Computed values

r2SCAN meta-GGA run on ordered Ba0.6Ca0.4O (space group P-3m1, No. 164) finished: computed energy gap = 3.01 eV